Calculated properties

DFT-PBEsol gives a (11-20)-oriented surface of trigonal Ga2AlAs3 (gallium aluminum arsenide) (space group P3m1, #156) (6.1 Å slab) an electron affinity of 4.87 eV.